Computed values

Within MACE-MPA-0 (machine-learned potential), the vanadium ruthenium silicide VRu₃Si₂ (No. 123) is found to have an enthalpy of formation of -0.6 eV atom⁻¹.
Within DFT-PBEsol, a neutral Ag-on-Mg antisite in Mg3Y3AuAgCu (P3) (27-atom cell, from the pure elements) is found to have an energy of formation of -0.1 eV.
Within DFT-PBEsol, a neutral Y vacancy (next to 7 Ag and 1 Ga) in Y4Ag3Ga (R-3m) (32-atom cell) is found to have a D(E) averaged from about 0.4 eV below to about 0.4 eV above E_F of 0.799 states/eV per atom.
Within DFT-HSE06, Al on the Zn site (site 2 of 4) in ordered Cd₀.₁₂₅Hg₀.₃₇₅Zn₀.₅S (No. 156) (1 in 12) (remark: doubtful: it includes the strain energy of another functional's geometry) is found to have a substitution energy E_sub of 0.6 eV.
Measurements on bulk MgF2 (P42/mnm) find a band gap of 12.2 eV. Within sX-LDA, α-PbO2-type magnesium fluoride(010) (5.6 Å film) is found to have a calculated band gap of 8.7 eV.
A (100)-oriented surface of Ti₂NiAl intermetallic (No. 139) (10.3 Å film) was studied in optPBE-vdW (remark: doubtful: it includes the strain energy of another functional's geometry), where its surface energy equals 1.8 J/m².
ordered Mg₀.₂Hg₀.₈Se₀.₁S₀.₇Te₀.₂ (No. 5) was studied in PBE0, where its calculated band gap equals 0.9 eV.
Within DFT-PBEsol, Al on the Fe site in Sc₂FePt intermetallic (No. 225) (1 in 8) is found to have a D(E) averaged from about 0.4 eV below to about 0.4 eV above E_F of 0.566 states/eV per atom, a spin polarization around the Fermi energy of 3.06 % and a largest atomic spin magnetic moment of 0.635 μ_B.
Pb on the In site in TiAl3-type InPd₃ (1 in 8) was studied in DFT-r2SCAN, where its substitution energy E_sub equals 0.8 eV.
Rh on the Ga site (2-fold site) in iron trigallide (FeGa₃) (No. 136) (1 in 24) was studied in DFT (LDA) (remark: doubtful: the moment doesn't fit the electron count, so bands are partly filled on this k-mesh), where its net spin magnetisation per cell equals 1.686 μ_B and its largest atomic spin magnetic moment equals 0.538 μ_B.
Within DFT-HSE06, Sc₂Pt₉Zn intermetallic (No. 123) is found to have a D(E) averaged from about 0.4 eV below to about 0.4 eV above E_F of 0.547 states/eV per atom.
the yttrium manganese aluminum germanide Y₃MnAl₃Ge₂ (No. 189) was studied in DFT-PBEsol (remark: not the ground state), where its D(E) averaged from about 0.4 eV below to about 0.4 eV above E_F equals 0.512 states/eV per atom, its spin polarization around the Fermi energy equals -47.13 % and its largest atomic spin magnetic moment equals 1.974 μ_B.
Within MACE-MPA-0+D3(BJ) (machine-learned potential), a sheet of CaThI6 (C2/m) (1 layer) is found to have an enthalpy of formation of -1.6 eV atom⁻¹.
Within DFT (LDA), a neutral Zn vacancy (site 2 of 3) in Zn7Al (P-6m2) (48-atom cell) is found to have a D(E) averaged from about 0.4 eV below to about 0.4 eV above E_F of 0.223 states/eV per atom.
Within MACE-MPA-0 (machine-learned potential), YNi₂Ga intermetallic (No. 194) is found to have a lowest zone-center optical phonon frequency (negative if imaginary) of 74.21 cm-1.
Zn on the Ga site in AgCuGa intermetallic (No. 187) (1 in 12) was studied in DFT-HSE06 (remark: doubtful: it includes the strain energy of another functional's geometry), where its substitution energy E_sub equals -0.3 eV.
the hafnium nickel silicide HfNiSi (No. 166) was studied in DFT-r2SCAN, where its cell volume per atom equals 16 Å3/atom.
Within DFT-PBEsol, a (101)-oriented surface of Ti₄NiBi₂ intermetallic (No. 140) (10.8 Å film) is found to have a calculated band gap of 0.0 eV.
A neutral N interstitial in Li4Ca3Si2N6 (C2/m) (30-atom cell, from the pure elements) was studied in DFT-HSE06 (remark: doubtful: it includes the strain energy of another functional's geometry), where its energy of formation equals 2.5 eV.
A 2D sheet of tin zinc sulfide SnZnS₂ (No. 8) (3 layers) was studied in rVV10, where its hole eff. mass (directional harmonic avg.) equals 4.085 mₑ.
Within DFT-HSE06, a (001)-oriented surface of indium tin iodide InSnI₃ (No. 12) (11.6 Å film) is found to have a calculated lowest direct band-gap energy E_dir of 2.265 eV.
A (001)-oriented surface of ScPd₄Au₅ intermetallic (No. 2) (18.2 Å film) was studied in r2SCAN+SOC (remark: doubtful: it includes the strain energy of another functional's geometry), where its surface energy equals 1.4 J/m².
Vanadium on the La site in rhombohedral LaNiO₃ (1 in 8) was studied in DFT-r2SCAN, where its spin polarization around the Fermi energy equals 92.92 %.
Within DFT-HSE06, a neutral C interstitial in Sr3LaPt8 (Cm) (36-atom cell) is found to have a D(E) averaged from about 0.4 eV below to about 0.4 eV above E_F of 0.416 states/eV per atom.